crystal & space group & case & method & remark & result \\
\hline
O-vacancy defect in a-In-Ga-Zn-O of metal composition In:Ga:Zn = 4:1:1 (atomic) & - & 174-atom supercell, sample 7 & HISS + transition-state theory with r2SCAN prefactors & a learned potential made the glass; not checked against measurements & E_a of defect diffusion in charge state +2, 100–400 °C 1.70 eV; log10 of the Arrhenius prefactor of the diffusivity in cm²/s for charge +2 between 100 and 400 °C -1.7 \\
hydroxylated (101) face of α-cristobalite SiO2 with 4.9 OH nm⁻² present as single silanols & - & band of the Si-O stretch of O bonded to Mo and Si (mixed with the Mo-O stretch of O bonded to Mo and Si; motion of the slab's own bonds; one mode per cell) at the reacting site after the step O-H* + MoOCl4 → O-MoOCl3* + HCl, cell covering 1.6 square nanometres & r2SCAN+rVV10 & the product may have lower forms & average length of the bonds undergoing the stretching vibration 1.656 Å; Cartesian harmonic force constant k coupling the two atoms along their bond 16.0 eV/Å²; contrib. of named motion to band 28 % \\
CH4 on Hf/N-terminated HfN(100) & - & - & detailed balance with unit sticking on r2SCAN+rVV10//rev-vdW-DF2 & the same calculation in rev-vdW-DF2 missed its lab check on binding energies; the program warned about an electronic state & common logarithm of the desorption rate coefficient k_des in s⁻¹ at 200 °C 11.0; common logarithm of the desorption rate coefficient k_des in s⁻¹ at 300 °C 11.4; common logarithm of the desorption rate coefficient k_des in s⁻¹ at 400 °C 11.6 \\
cubic Y2O3 & - & N_O-F_O pair, charge 0, C1 symmetry, atom: the defect's N, with 4 Y as neighbours & r²SCAN & - & Einstein frequency along the stiffest axis (all other atoms fixed) 596 cm⁻¹; single-atom vibrational frequency along the axis of intermediate stiffness with all other atoms frozen 476 cm⁻¹; single-atom vibrational frequency in the softest direction with all other atoms frozen 466 cm⁻¹ \\
the aqueous cleavage of the Si-Ge bond of SiH2(GeH3)-GeH3 (a cluster model of SiGe) by H3PO4 & - & 3 further explicit waters, etchant at 1 mol/L, direct path with no adduct & LC-ωPBE-D3(BJ)/SMD//B3LYP-D4 & this method missed its lab check; in ωB97M-V/SMD it lies below a neighboring minimum, so is no barrier from that side & relative Gibbs energy of TS2 (hydrogen transfer, 25 °C, separated reactants as zero) 115.9 kJ mol⁻¹ \\
AlH2(CH3CH(CH3)O) adsorbed on Al-terminated γ-TiAl(110) & - & - & detailed balance with unit sticking on RPBE//rev-vdW-DF2 & the same calculation in rev-vdW-DF2 missed its lab check on binding energies; some starts fell apart, so it may be short-lived & common logarithm of the desorption rate coefficient k_des in s⁻¹ at 200 °C 2.0; common logarithm of the desorption rate coefficient k_des in s⁻¹ at 300 °C 4.8; common logarithm of the desorption rate coefficient k_des in s⁻¹ at 400 °C 6.8 \\
Cu & No. 225 & kink in the A-type step on the (111) surface, modeled as a stepped and kinked (659) surface, not reconstructed, inter-kink distance = 8.8 Å, terrace width = 8.3 Å & LDA on rescaled PBEsol geometries & the same calculation in r2SCAN+rVV10 missed its lab check & kink formation energy E_k 153 meV; average thermal kink spacing estimated at 25 °C for non-interacting kinks 49 nm; average thermal kink spacing estimated at 200 °C for non-interacting kinks 5.7 nm; average thermal kink spacing estimated at 400 °C for non-interacting kinks 2.0 nm \\
In2O3 in the amorphous phase & - & O atom (bonded to 4 In; 3.53 Å from the defect) at interstitial H (charge -1; as H on metal; nearest metals In at 1.8 Å, In at 2.2 Å, In at 2.8 Å, In at 3.4 Å and In at 3.5 Å) & HSE06 on r2SCAN geometries & such values missed their lab check; a learned potential made the glass; usually not the lowest form at this charge & NQCC C_Q for ¹⁷O 3.13 MHz \\
Co-for-Pt substitution in a freestanding 1T-phase PtSe2 monolayer & - & - & r2SCAN+rVV10 with spin–orbit coupling & such values missed their lab check & (-/0) defect level above the top of the valence band 0.47 eV; (-/0) defect level below the bottom of the conduction band 0.93 eV; ε(0/-1) vs. vacuum -5.28 eV \\
the gas-phase ligand exchange MoOCl3 + Si2H6 → MoH(O)Cl2 + SiH3SiH2Cl & - & - & ωB97X-D3(BJ) & - & length of the newly formed Mo–H bond in the first product 1.66 Å; Mayer bond order of the new Mo-H bond in the first product 0.95; q_Hirshfeld(Mo) in product 1 0.72 e; r(Si–Cl) for the bond formed in the second product 2.06 Å; MBO(Si–Cl) for the new bond in the second product 1.11; Hirshfeld partial charge on Si at the reaction center of the second product 0.25 e \\
hydrogenated amorphous silicon carbonitride (SiCN:H) with 39% H (modelled as Si36N22C28H54) & - & reaction Si-N + HF → Si-F + H-N of one molecule with one Si-N bond, at the bond with the lowest transition state found & rev-vdW-DF2 on r2SCAN+rVV10 geometries & barely checked against measurements; the glass is a bond-switching model; probably about 0.2 eV too low, to judge by coupled cluster on molecules; the molecule may have easier ways to react & activation energy relative to the molecule's lowest-energy state next to the bond 0.36 eV \\
the reaction CH3NH2* → CH3* + NH2* on Mo(321) & - & - & optB88-vdW//rev-vdW-DF2 & not checked against measurements & ΔE of reaction with adsorbates at infinite separation -1.74 eV \\
amorphous Al2O3 film surface with an areal OH density of 7.2/nm² & - & reaction O-H* + Mo(PhEt)2 → O-Mo(PhEt)(PhEt·H)* (Mo(PhEt)2 = bis(ethylbenzene)molybdenum) at a full inhibitor layer of ethanol (bound by EtOH + OH* → C2H5O* + H2O; 5.4 per nm²), less one molecule per cell,, cell footprint 1.11 nm² & r2SCAN+rVV10 & not checked against measurements; a spectator ligand has slipped on or left its metal; an unconfirmed saddle; crowded by its periodic images; one patch of a glass that a learned potential made; the slab has a lower form & activation energy from the adsorbed state 2.62 eV \\
w-Al0.75Sc0.25N:La with La at 16.7% of cation sites & - & film orientation (0001), +2% biaxial strain, Al28Sc12La8N48 simulation cell, one quasi-random structure & LDA & not checked against measurements & static dielectric constant perpendicular to c at fixed strain 13.60; static dielectric constant parallel to c at constant strain, ε_∥^S 18.15 \\
InGaZnO4 in the amorphous phase & - & O atom (neighbours Zn at 1.88 Å (which has 4 O), Zn at 1.90 Å (4 O), In at 2.00 Å (5 O)), pristine structure from quench run 7, 1 eV line broadening, absolute energy scale set by the measured peak of ZnO & r2SCAN with half a core hole & such values missed their lab check; a learned potential made the glass & oxygen K-edge XAS onset (0.25 Mb cross-section threshold) 531.43 eV; centroid energy of the O K-edge absorption spectrum between 528 and 548 eV 538.99 eV; O K-edge XAS peak position (1st of 4 peaks) 536.6 eV; O K-edge absorption peak energy (2nd of 4 peaks) 539.1 eV; O K-edge absorption peak energy (3rd of 4 peaks) 543.2 eV; position of the 4th of 4 absorption peaks at the O K edge 546.6 eV \\
loss of one H atom from adsorbed SiHBr3 to the surface, forming SiBr3* and H*, on Si-terminated WSi2(112) in the tetragonal phase & - & - & harmonic transition-state theory on rev-vdW-DF2 & this method missed its lab check on barriers & log10 of the forward rate coefficient in s⁻¹ at 200 °C 9.0; log10 of the forward rate coefficient in s⁻¹ at 300 °C 9.6; log10 of the forward rate coefficient in s⁻¹ at 400 °C 10.0; log₁₀(k_−1/s⁻¹), reverse step, per site with θ = 1 for each reacting adsorbate, T = 300 °C -2.5; reactive sticking coefficient at 300 °C (log10) -3.1 \\
gaseous SiH2F(NsBu2) & - & name: (di-sec-butylamino)fluorosilane & binary-encounter-Bethe (BEB) theory on Hartree-Fock orbitals with an ωB97M-V threshold & not checked against measurements & total cross section for ionization by electron impact at 70 eV 26.5 Å²; total cross section for ionization by electron impact at 100 eV 26.1 Å²; total cross section for ionization by electron impact at 200 eV 21.0 Å²; total cross section for ionization by electron impact at 500 eV 12.4 Å²; total cross section for ionization by electron impact at 1000 eV 7.55 Å² \\
bare AlN(10-10) surface & - & Cl atom (bonded to Ti, and to Al of the surface; one of 4 alike) of intact adsorbed TiCl4, at a coverage of 1.08/nm² & HSE06 ΔSCF on r2SCAN+rVV10 geometries & its lab check passed, but had no case like this; partly dissociated, with a bond stretched by over 18% & Cl 2p3/2 BE (vs. E_vac of the adsorbate-free surface, one-point calibration to experiment) 204.06 eV \\
gaseous AlH2(NEtMe)⁺ & - & doublet, cation of: (ethylmethylamido)dihydridoaluminium & ωB97X-D3(BJ) & - & ZPVE 3.344 eV \\
Si(111) whose top-layer Si atoms each carry one H & - & etch step (*Si)GeI3 + I2(g) → *SiI + GeI4(g) (I2 breaking the last Ge-Si back bond), simulation cell with a 1.15 nm² cross-section parallel to the surface & rev-vdW-DF2//r2SCAN+rVV10 & not checked against measurements & ΔE (separated reactants → separated products) -1.01 eV \\
amorphous In-Ga-Zn oxide (In:Ga:Zn = 5:1:6) & - & O atom (bonded to 1 In, 1 Ga and 2 Zn at 1.82 to 2.32 Å), defect-free, quenched sample 1 & r2SCAN with semicore states & such values missed their lab check; a learned potential made the glass & NQCC C_Q for ¹⁷O -2.25 MHz \\
gas-phase reaction Rh(acac) + H2 → RhH2(acac) & - & acac: acetylacetonate & PBE0-D3(BJ)//ωB97X-D3(BJ) & the same calculation in ωB97M-V missed its lab check on transition metals' reaction enthalpies; a ground state's spin is unsure; a species has a lower, rearranged form & ΔH_rxn at 298 K -72.5 kJ mol⁻¹ \\
ZnO with dual cation substitution by Li (16.7%) and B (16.7%) in the layered-hexagonal (h-BN-type) phase, layers held planar & - & relaxed lattice parameters and positions (zero stress), one Zn32Li8B8O48 SQS, no configurational averaging & r2SCAN+rVV10 & - & average QTAIM atomic charge of Zn 1.30 e; average QTAIM atomic charge of Li 0.90 e; average QTAIM atomic charge of B 2.42 e; average QTAIM atomic charge of O -1.42 e \\
NaPd3Si2 & Imm2 & r2SCAN structure, axes c < a < b & HSE06 + Boltzmann transport with a constant mean free path & the same calculation in r2SCAN missed its lab check & apparent Hall density at T = 295 K based on the magnitude of the average R_H 1.03 ×10²² cm⁻³; Hall-effect mobility at 295 K per nm of carrier mean free path 1.94 cm²/Vs \\
adsorbed SiH3N(CH3)2 on Si-terminated Mo5Si3(110) & - & - & RPBE//rev-vdW-DF2 & the same calculation in rev-vdW-DF2 missed its lab check; some starts fell apart, so it may be short-lived & surface binding energy of the adsorbate, E_b (negative if bound) -0.54 eV; formation energy ΔE_f with respect to gaseous CH4, NH3, SiH4 and H2 1.59 eV \\
scission of SiI4* into SiI3* and I* on the (011) face of IrSi terminated by Si (axes b < a < c) & - & - & r2SCAN+rVV10//rev-vdW-DF2 & the same calculation in rev-vdW-DF2 missed its lab check; it probably has a faster way to split; an earlier saddle may be higher; a reactant or product has no intact minimum & E_TS − E(gas-phase reactant) -1.33 eV \\
TiO2 (α-PbO2 prototype, 16 f.u.) with 1 Al-for-Ti and 1 Ta-for-Ti substitutions & - & most stable configuration found, fully relaxed cell & HSE06 on r2SCAN+rVV10 geometries & the same calculation in r2SCAN+rVV10 missed its lab check; these methods wrongly put other TiO2 phases below rutile; the α-PbO2-type cell's phonons weren't tested & total energy with respect to the rutile phase -0.8 meV per formula unit \\
gaseous In(allyl)Me & - & name: (allyl)(methyl)indium & CCSD(T)//ωB97X-D3(BJ) & not checked against measurements; a structure keeps a stray imaginary mode & AEA 1.65 eV; anion vertical electron detachment energy (VEDE) 2.22 eV \\
SiMe2(NMe2)2 adsorbed on Si0.5Ge0.5(100), with OH on each dimer's Si and H on its Ge, on alternate sides of the row & - & undissociated, 0.82 molecules/nm² & r2SCAN+rVV10 & one random arrangement of the alloy & net QTAIM charge of the adsorbate 0.09 e; shift in the local vacuum level above the surface upon adsorption -0.52 eV \\
dissociative attachment process e + RuH(CO) → H⁻ + Ru(CO) in the gas phase & - & - & PBE0-D3(BJ)//ωB97X-D3(BJ) & not checked against measurements & thermodynamic energy threshold E_thr at 0 K 2.13 eV \\
isolated Pd adatom on the bare GaN(10-10) surface & - & - & rev-vdW-DF2 & the same calculation in r2SCAN+rVV10 missed its lab check on barriers & hopping barrier along the easiest diffusion direction 0.477 eV; hopping diffusion barrier along the second easiest direction 0.732 eV \\
L12 PdCu3 & - & Fuchs–Sondheimer p = 0, no grain-boundary scattering, averaged over orientations & RPBE + a Boltzmann size-effect model & not checked against measurements; its bulk resistivity comes from a calculation that missed its lab check & resistivity of a 5 nm wide square wire at 295 K 20.5 micro-ohm cm; resistivity of a 10 nm wide square wire at 295 K 12.0 micro-ohm cm; resistivity of a 20 nm wide square wire at 295 K 7.61 micro-ohm cm; resistivity of a 50 nm wide square wire at 295 K 4.93 micro-ohm cm \\